Relaxed structures from a DFT study of interstitial Cu at the Frank partial of vacancy type in Si (Fd-3m)

They can include metastable forms and reference structures, such as a clean host or a free molecule. Learned potentials proposed many of the starting structures, and made any amorphous part.

The defect in the dipole's cell (CuSi616, net moment 1 μB), relaxed in r2SCAN:
617
Lattice="21.269 -20.057 -2.2998 19.0102 20.057 1.6686 0 0 15.3992" pbc="T T T"
Si 31.854 -7.043 -0.554
Si 34.029 -6.038 -0.586
Si 34.044 -3.642 -0.611
Si 29.607 -3.194 -0.572
Si 36.279 -2.784 -0.621
Si 22.989 -13.4 -0.36
Si 23.017 -11.053 -0.364
Si 29.709 -10.599 -0.445
Si 25.24 -10.192 -0.393
Si 25.271 -7.844 -0.392
Si 20.735 -7.304 -0.357
Si 27.451 -6.862 -0.431
Si 20.726 -4.997 -0.352
Si 27.508 -4.493 -0.416
Si 22.929 -4.228 -0.362
Si 18.598 -1.137 -0.367
Si 18.438 -17.279 -0.337
Si 20.709 -16.53 -0.346
Si 20.736 -14.182 -0.34
Si 16.188 -13.317 -0.301
Si 16.199 -10.957 -0.294
Si 18.481 -10.342 -0.328
Si 18.496 -8.024 -0.336
Si 14.018 -6.881 -0.293
Si 14.035 -4.547 -0.329
Si 16.341 -4.17 -0.344
Si 22.74 -1.949 -0.293
Cu 27.736 -1.804 -0.285
Si 11.759 -9.714 -0.195
Si 11.728 -7.326 -0.163
Si 24.84 -1.104 -0.234
Si 7.357 -6.055 -0.084
Si 24.837 1.161 -0.124
Si 7.391 -3.637 -0.042
Si 9.66 -2.887 -0.047
Si 2.818 -0.385 0.043
Si 27.11 1.426 0.04
Si 7.31 0.436 0.131
Si 9.546 -0.349 0.242
Si 30.771 0.401 1.11
Si 32.989 -0.417 1.204
Si 32.918 -2.854 1.314
Si 13.179 -1.368 1.276
Si 39.702 -0.382 1.304
Si 37.456 0.395 1.28
Si 30.717 -6.324 1.377
Si 30.753 -3.904 1.354
Si 15.457 -1.137 1.433
Si 30.632 2.931 1.379
Si 32.898 3.67 1.369
Si 32.925 6.084 1.408
Si 26.365 -13.266 1.539
Si 26.393 -10.893 1.526
Si 28.57 -9.889 1.487
Si 28.614 -7.505 1.483
Si 24.118 -7.161 1.538
Si 26.305 -3.899 1.524
Si 15.428 1.128 1.531
Si 28.553 7.356 1.487
Si 28.521 9.743 1.518
Si 21.86 -17.292 1.577
Si 24.117 -16.496 1.57
Si 17.319 -14.123 1.615
Si 24.138 -14.135 1.562
Si 19.595 -13.426 1.59
Si 19.62 -11.088 1.592
Si 21.873 -10.327 1.565
Si 15.109 -10.094 1.639
Si 21.891 -7.995 1.564
Si 15.106 -7.75 1.627
Si 17.396 -7.243 1.592
Si 17.417 -4.945 1.582
Si 24.113 -4.835 1.554
Si 19.637 -4.229 1.577
Si 12.965 -3.655 1.595
Si 19.61 -1.923 1.569
Si 21.753 -1.152 1.632
Si 17.536 1.95 1.606
Si 26.262 6.914 1.618
Si 24.078 10.979 1.616
Si 24.092 13.341 1.625
Si 12.835 -10.644 1.713
Si 26.086 -1.59 1.672
Si 21.698 1.149 1.681
Si 17.354 4.229 1.68
Si 23.944 4.19 1.662
Si 12.769 4.425 1.74
Si 26.246 4.582 1.656
Si 19.555 5.005 1.671
Si 19.543 7.312 1.677
Si 14.985 7.81 1.715
Si 21.782 8.039 1.656
Si 15.015 10.171 1.717
Si 21.796 10.357 1.651
Si 17.245 11.043 1.687
Si 17.275 13.396 1.684
Si 19.532 14.185 1.663
Si 19.561 16.535 1.669
Si 21.835 17.288 1.661
Si 8.412 -6.998 1.824
Si 10.656 -6.369 1.787
Si 10.661 -3.951 1.836
Si 23.839 1.919 1.781
Si 12.794 6.803 1.755
Si 10.553 10.606 1.769
Si 3.975 -3.555 1.911
Si 6.246 -2.805 1.9
Si 3.992 2.795 1.945
Si 10.689 3.146 1.933
Si 6.227 3.655 1.936
Si 6.236 6.048 1.911
Si 8.411 7.054 1.878
Si 6.194 -0.392 2.03
Si 27.7 0.154 2.004
Si 3.957 0.403 1.98
Si 10.565 0.679 2.224
Si 29.726 -0.656 2.944
Si 12.605 -0.119 3.144
Si 34.049 -3.646 3.241
Si 29.586 -3.13 3.242
Si 36.283 -2.786 3.231
Si 36.326 -0.393 3.198
Si 34.096 0.412 3.152
Si 31.857 -7.053 3.299
Si 34.031 -6.042 3.263
Si 34.035 2.826 3.277
Si 36.303 3.571 3.264
Si 29.625 3.985 3.342
Si 31.868 7.026 3.35
Si 29.709 -10.601 3.405
Si 27.474 -6.798 3.413
Si 27.516 -4.419 3.43
Si 16.453 -1.901 3.379
Si 29.624 6.402 3.388
Si 18.441 -17.277 3.513
Si 20.713 -16.526 3.505
Si 20.741 -14.176 3.51
Si 22.996 -13.389 3.49
Si 16.185 -13.321 3.548
Si 23.026 -11.038 3.485
Si 18.48 -10.343 3.522
Si 25.254 -10.168 3.455
Si 18.496 -8.024 3.515
Si 25.289 -7.809 3.455
Si 20.736 -7.303 3.494
Si 20.729 -4.995 3.498
Si 14.034 -4.547 3.521
Si 16.34 -4.17 3.506
Si 22.933 -4.227 3.489
Si 22.78 -1.945 3.547
Si 18.596 -1.137 3.483
Si 18.542 1.163 3.534
Si 14.22 1.585 3.451
Si 25.172 7.777 3.547
Si 25.17 10.12 3.534
Si 27.444 10.671 3.461
Si 16.198 -10.959 3.557
Si 14.017 -6.881 3.557
Si 24.889 -1.112 3.627
Si 20.684 1.934 3.597
Si 27.323 3.68 3.574
Si 13.969 3.871 3.64
Si 20.649 4.241 3.592
Si 16.158 4.822 3.615
Si 22.866 4.961 3.587
Si 16.153 7.149 3.632
Si 22.885 7.26 3.578
Si 18.38 7.995 3.607
Si 18.397 10.328 3.607
Si 13.872 10.892 3.646
Si 20.652 11.097 3.581
Si 13.901 13.269 3.635
Si 20.679 13.436 3.583
Si 16.129 14.138 3.612
Si 22.956 14.139 3.558
Si 16.153 16.502 3.604
Si 18.411 17.298 3.597
Si 11.758 -9.714 3.655
Si 11.727 -7.327 3.687
Si 24.844 1.154 3.721
Si 11.657 7.499 3.692
Si 11.693 9.889 3.687
Si 7.356 -6.054 3.766
Si 7.391 -3.637 3.807
Si 9.66 -2.887 3.803
Si 9.554 6.323 3.802
Si 2.818 -0.385 3.893
Si 0.571 0.389 3.869
Si 27.118 1.388 3.891
Si 7.363 2.872 3.864
Si 9.543 3.892 3.852
Si 7.31 0.436 3.981
Si 9.546 -0.349 4.092
Si 30.737 0.372 4.93
Si 32.971 -0.421 5.043
Si 13.18 -1.368 5.127
Si 37.461 0.396 5.133
Si 30.714 -6.311 5.221
Si 30.733 -3.879 5.174
Si 32.912 -2.858 5.16
Si 39.705 -0.382 5.157
Si 30.622 2.913 5.221
Si 32.89 3.66 5.218
Si 28.571 -9.88 5.334
Si 28.612 -7.489 5.326
Si 15.459 -1.137 5.284
Si 32.921 6.078 5.258
Si 28.552 7.356 5.337
Si 21.861 -17.29 5.427
Si 24.119 -16.493 5.42
Si 24.14 -14.131 5.412
Si 19.596 -13.424 5.44
Si 26.367 -13.261 5.388
Si 19.623 -11.085 5.441
Si 26.395 -10.885 5.375
Si 21.877 -10.32 5.415
Si 21.898 -7.987 5.414
Si 17.396 -7.243 5.442
Si 24.126 -7.145 5.388
Si 17.418 -4.945 5.432
Si 24.128 -4.817 5.404
Si 19.637 -4.23 5.426
Si 26.317 -3.866 5.379
Si 12.965 -3.655 5.445
Si 19.62 -1.924 5.411
Si 15.429 1.128 5.381
Si 28.52 9.743 5.369
Si 17.319 -14.123 5.465
Si 15.108 -10.095 5.489
Si 15.106 -7.75 5.476
Si 21.767 -1.154 5.47
Si 21.7 1.146 5.528
Si 17.537 1.949 5.455
Si 17.354 4.228 5.53
Si 23.947 4.183 5.509
Si 26.25 4.569 5.497
Si 19.555 5.004 5.521
Si 26.264 6.905 5.463
Si 19.543 7.311 5.527
Si 21.782 8.038 5.506
Si 21.796 10.357 5.5
Si 17.244 11.043 5.536
Si 24.077 10.98 5.467
Si 24.092 13.341 5.475
Si 17.275 13.396 5.533
Si 19.531 14.185 5.513
Si 19.561 16.535 5.519
Si 21.835 17.288 5.511
Si 12.834 -10.645 5.562
Si 10.656 -6.37 5.636
Si 26.086 -1.577 5.56
Si 23.842 1.91 5.628
Si 12.769 4.425 5.589
Si 12.794 6.804 5.604
Si 14.985 7.811 5.565
Si 15.015 10.171 5.565
Si 10.555 10.6 5.621
Si 8.412 -6.997 5.674
Si 10.661 -3.951 5.686
Si 6.246 -2.805 5.75
Si 8.412 7.052 5.729
Si 3.974 -3.554 5.761
Si 3.957 0.403 5.831
Si 3.993 2.795 5.795
Si 10.689 3.147 5.783
Si 6.227 3.655 5.786
Si 6.237 6.048 5.761
Si 6.194 -0.392 5.88
Si 27.691 0.136 5.872
Si 10.564 0.68 6.074
Si 29.724 -0.665 6.798
Si 36.319 -0.392 7.044
Si 12.604 -0.118 6.993
Si 34.083 0.408 6.995
Si 31.853 -7.043 7.147
Si 34.031 -6.042 7.114
Si 34.044 -3.646 7.089
Si 29.589 -3.133 7.093
Si 36.28 -2.786 7.08
Si 34.032 2.822 7.125
Si 36.302 3.57 7.113
Si 16.462 -1.901 7.227
Si 29.623 3.977 7.187
Si 29.623 6.397 7.236
Si 31.867 7.024 7.199
Si 22.996 -13.387 7.339
Si 23.027 -11.036 7.335
Si 29.708 -10.593 7.254
Si 25.255 -10.165 7.306
Si 25.291 -7.806 7.306
Si 20.737 -7.302 7.343
Si 27.48 -6.797 7.266
Si 20.731 -4.995 7.347
Si 27.516 -4.419 7.28
Si 22.933 -4.222 7.338
Si 18.608 -1.139 7.33
Si 14.22 1.586 7.3
Si 27.443 10.672 7.31
Si 18.44 -17.276 7.362
Si 20.712 -16.525 7.354
Si 20.741 -14.175 7.36
Si 16.185 -13.321 7.398
Si 16.198 -10.959 7.406
Si 18.481 -10.342 7.371
Si 18.497 -8.024 7.364
Si 14.017 -6.881 7.406
Si 14.035 -4.547 7.371
Si 16.341 -4.17 7.356
Si 22.758 -1.942 7.406
Si 18.544 1.161 7.383
Si 20.687 1.931 7.445
Si 27.32 3.679 7.424
Si 20.651 4.238 7.441
Si 22.868 4.957 7.434
Si 22.886 7.257 7.426
Si 25.173 7.772 7.393
Si 25.17 10.117 7.382
Si 20.651 11.097 7.43
Si 20.678 13.436 7.433
Si 22.955 14.14 7.409
Si 18.413 17.298 7.448
Si 11.758 -9.714 7.504
Si 11.728 -7.326 7.536
Si 24.864 -1.117 7.472
Si 13.969 3.871 7.489
Si 16.158 4.822 7.465
Si 16.152 7.15 7.482
Si 11.66 7.497 7.543
Si 18.38 7.995 7.456
Si 11.695 9.886 7.539
Si 18.397 10.328 7.457
Si 13.874 10.89 7.497
Si 13.902 13.268 7.486
Si 16.13 14.137 7.462
Si 16.155 16.5 7.456
Si 7.356 -6.055 7.616
Si 24.835 1.148 7.576
Si 7.391 -3.637 7.657
Si 9.66 -2.887 7.652
Si 2.819 -0.385 7.745
Si 0.573 0.39 7.721
Si 27.111 1.39 7.733
Si 7.364 2.872 7.714
Si 9.544 3.892 7.702
Si 9.555 6.323 7.653
Si 7.311 0.436 7.831
Si 9.547 -0.35 7.941
Si 30.739 0.371 8.778
Si 32.971 -0.421 8.895
Si 30.733 -3.88 9.026
Si 32.912 -2.858 9.012
Si 13.182 -1.368 8.974
Si 39.701 -0.381 9.005
Si 37.455 0.396 8.982
Si 30.714 -6.311 9.075
Si 15.46 -1.137 9.13
Si 30.622 2.912 9.07
Si 32.89 3.66 9.066
Si 32.921 6.078 9.107
Si 26.367 -13.26 9.238
Si 26.395 -10.884 9.226
Si 28.572 -9.879 9.187
Si 28.611 -7.487 9.183
Si 24.126 -7.144 9.238
Si 26.316 -3.867 9.228
Si 15.429 1.128 9.229
Si 28.551 7.357 9.184
Si 28.52 9.743 9.216
Si 21.861 -17.29 9.276
Si 24.119 -16.493 9.269
Si 17.319 -14.122 9.314
Si 24.14 -14.13 9.261
Si 19.596 -13.423 9.289
Si 19.623 -11.085 9.291
Si 21.877 -10.319 9.265
Si 15.108 -10.094 9.338
Si 21.898 -7.987 9.263
Si 15.106 -7.75 9.325
Si 17.396 -7.243 9.291
Si 17.419 -4.945 9.281
Si 24.127 -4.817 9.253
Si 19.638 -4.23 9.276
Si 12.965 -3.655 9.294
Si 19.615 -1.924 9.269
Si 21.76 -1.155 9.332
Si 17.538 1.949 9.303
Si 26.248 4.573 9.345
Si 26.263 6.907 9.312
Si 21.797 10.356 9.349
Si 24.078 10.979 9.315
Si 24.092 13.341 9.324
Si 12.835 -10.644 9.411
Si 26.082 -1.577 9.394
Si 21.696 1.146 9.381
Si 17.355 4.228 9.379
Si 23.945 4.185 9.362
Si 12.769 4.424 9.44
Si 19.556 5.004 9.369
Si 19.544 7.311 9.376
Si 14.985 7.81 9.415
Si 21.783 8.037 9.354
Si 15.015 10.171 9.417
Si 17.244 11.043 9.387
Si 17.274 13.395 9.385
Si 19.531 14.185 9.363
Si 19.561 16.535 9.37
Si 21.835 17.289 9.362
Si 8.412 -6.998 9.524
Si 10.656 -6.369 9.486
Si 10.661 -3.951 9.535
Si 23.836 1.914 9.479
Si 12.795 6.803 9.456
Si 10.556 10.606 9.469
Si 3.975 -3.555 9.611
Si 6.246 -2.805 9.6
Si 3.994 2.797 9.645
Si 10.69 3.145 9.633
Si 6.229 3.658 9.636
Si 6.238 6.052 9.61
Si 8.414 7.058 9.578
Si 6.195 -0.392 9.73
Si 27.686 0.136 9.709
Si 3.958 0.404 9.681
Si 10.566 0.678 9.923
Si 29.715 -0.661 10.641
Si 12.607 -0.12 10.842
Si 34.081 0.412 10.846
Si 34.041 -3.643 10.944
Si 29.581 -3.127 10.941
Si 36.277 -2.786 10.932
Si 36.316 -0.391 10.896
Si 31.85 -7.042 11.003
Si 34.028 -6.039 10.967
Si 34.033 2.825 10.973
Si 36.302 3.571 10.962
Si 29.623 3.986 11.032
Si 31.867 7.025 11.048
Si 29.709 -10.599 11.105
Si 27.474 -6.796 11.122
Si 27.51 -4.417 11.133
Si 16.453 -1.901 11.077
Si 29.622 6.403 11.084
Si 18.44 -17.276 11.212
Si 20.712 -16.525 11.204
Si 20.741 -14.175 11.209
Si 22.996 -13.389 11.189
Si 16.186 -13.319 11.247
Si 23.026 -11.037 11.185
Si 18.481 -10.342 11.221
Si 25.254 -10.167 11.157
Si 18.497 -8.023 11.213
Si 25.289 -7.808 11.157
Si 20.737 -7.302 11.193
Si 20.73 -4.995 11.198
Si 14.035 -4.547 11.22
Si 16.341 -4.17 11.205
Si 22.935 -4.226 11.189
Si 18.595 -1.137 11.181
Si 18.541 1.163 11.234
Si 14.221 1.585 11.15
Si 25.173 7.775 11.242
Si 25.17 10.119 11.232
Si 27.443 10.671 11.16
Si 16.199 -10.957 11.255
Si 14.017 -6.881 11.256
Si 22.766 -1.946 11.263
Si 24.873 -1.11 11.306
Si 20.683 1.934 11.296
Si 27.32 3.689 11.273
Si 13.97 3.87 11.339
Si 20.649 4.241 11.291
Si 16.159 4.821 11.314
Si 22.866 4.962 11.284
Si 16.153 7.149 11.332
Si 22.885 7.26 11.276
Si 18.381 7.995 11.306
Si 18.397 10.328 11.307
Si 13.873 10.892 11.348
Si 20.652 11.097 11.28
Si 13.899 13.27 11.338
Si 20.679 13.436 11.283
Si 16.128 14.138 11.313
Si 22.956 14.139 11.258
Si 16.151 16.502 11.306
Si 18.41 17.299 11.298
Si 11.759 -9.714 11.354
Si 11.728 -7.326 11.386
Si 24.827 1.154 11.43
Si 11.658 7.499 11.393
Si 11.692 9.891 11.39
Si 7.357 -6.055 11.465
Si 7.391 -3.637 11.507
Si 9.661 -2.887 11.502
Si 9.555 6.324 11.502
Si 2.818 -0.385 11.593
Si 0.572 0.391 11.569
Si 27.101 1.398 11.561
Si 7.364 2.872 11.563
Si 9.544 3.892 11.551
Si 7.311 0.436 11.68
Si 9.547 -0.35 11.791
Si 30.724 0.397 12.611
Si 32.96 -0.413 12.745
Si 13.18 -1.368 12.826
Si 37.458 0.397 12.83
Si 30.702 -6.309 12.929
Si 30.727 -3.873 12.869
Si 32.905 -2.848 12.864
Si 39.703 -0.381 12.854
Si 30.622 2.93 12.915
Si 32.893 3.665 12.915
Si 28.569 -9.888 13.035
Si 28.61 -7.504 13.029
Si 15.458 -1.138 12.983
Si 32.922 6.082 12.957
Si 28.552 7.356 13.036
Si 21.86 -17.292 13.126
Si 24.117 -16.496 13.119
Si 24.138 -14.135 13.111
Si 19.595 -13.426 13.139
Si 26.364 -13.266 13.087
Si 19.621 -11.087 13.14
Si 26.392 -10.893 13.076
Si 21.874 -10.324 13.115
Si 21.894 -7.992 13.113
Si 17.396 -7.243 13.141
Si 24.122 -7.155 13.09
Si 17.417 -4.945 13.131
Si 24.122 -4.828 13.105
Si 19.636 -4.229 13.125
Si 26.31 -3.878 13.088
Si 12.965 -3.655 13.144
Si 19.607 -1.923 13.115
Si 15.429 1.128 13.081
Si 28.52 9.743 13.068
Si 17.318 -14.123 13.164
Si 15.109 -10.094 13.188
Si 15.106 -7.75 13.175
Si 21.75 -1.151 13.175
Si 21.694 1.149 13.231
Si 17.537 1.949 13.155
Si 17.354 4.228 13.229
Si 23.943 4.191 13.211
Si 26.247 4.578 13.195
Si 19.555 5.005 13.22
Si 26.262 6.911 13.162
Si 19.543 7.312 13.226
Si 21.782 8.038 13.205
Si 21.797 10.357 13.2
Si 17.245 11.043 13.236
Si 24.078 10.979 13.165
Si 24.092 13.341 13.175
Si 17.275 13.396 13.233
Si 19.531 14.185 13.212
Si 19.561 16.535 13.219
Si 21.835 17.289 13.211
Si 12.835 -10.643 13.261
Si 10.656 -6.37 13.336
Si 26.066 -1.567 13.256
Si 23.833 1.921 13.333
Si 12.769 4.425 13.289
Si 12.794 6.803 13.305
Si 14.985 7.81 13.265
Si 15.015 10.171 13.267
Si 10.554 10.608 13.323
Si 8.412 -6.998 13.374
Si 10.661 -3.951 13.385
Si 6.246 -2.805 13.449
Si 8.413 7.054 13.428
Si 3.975 -3.554 13.46
Si 3.957 0.403 13.529
Si 3.993 2.795 13.494
Si 10.689 3.146 13.483
Si 6.227 3.656 13.485
Si 6.237 6.049 13.46
Si 6.195 -0.392 13.579
Si 27.716 0.201 13.571
Si 10.565 0.679 13.773
Si 29.793 -0.622 14.53
Si 36.318 -0.391 14.741
Si 12.604 -0.119 14.693
Si 34.083 0.414 14.693
Si 34.032 2.828 14.824
Si 36.302 3.571 14.812
Si 16.455 -1.901 14.929
Si 29.625 3.984 14.89
Si 29.625 6.401 14.936
Si 31.869 7.026 14.899
Si 14.22 1.585 15
Si 27.444 10.672 15.011
Si 18.541 1.163 15.084
Si 20.683 1.935 15.148
Si 27.317 3.711 15.129
Si 20.649 4.241 15.141
Si 22.866 4.963 15.136
Si 22.885 7.261 15.127
Si 25.173 7.774 15.094
Si 25.17 10.118 15.082
Si 20.652 11.097 15.13
Si 20.679 13.436 15.133
Si 22.956 14.139 15.108
Si 18.412 17.298 15.147
Si 13.969 3.871 15.189
Si 16.158 4.822 15.165
Si 16.153 7.149 15.182
Si 11.658 7.498 15.242
Si 18.38 7.995 15.156
Si 11.694 9.889 15.239
Si 18.397 10.328 15.157
Si 13.873 10.891 15.197
Si 13.901 13.269 15.187
Si 16.13 14.138 15.162
Si 16.153 16.502 15.154
Si 0.572 0.389 15.418
Si 7.363 2.872 15.413
Si 9.543 3.892 15.401
Si 9.554 6.323 15.352
